First-principles data

w-Al0.75Sc0.25N:Lu with Lu at 8.33% of cation sites (zero stress, single Al32Sc12Lu4N48 SQS, homogeneous polarization switching via the nonpolar h-BN-like phase) was studied in r²SCAN+rVV10, where its mean travel of the anions relative to the cations equals 1.058 Å and its effective charge of an anion over its travel equals -3.01 e.
Within scalar-relativistic r²SCAN, an isolated neutral In–Te atom pair (lowest electronic state obtained, classical binary collision, repulsive part of the potential only, energy in the centre-of-mass frame) (remark: not checked against measurements) is found to have a momentum-transfer cross section (at 100 eV) of 5.53 Å², a momentum-transfer cross section (at 300 eV) of 3.63 Å², a momentum-transfer cross section (at 1000 eV) of 2.07 Å² and a momentum-transfer cross section (at 3000 eV) of 1.12 Å².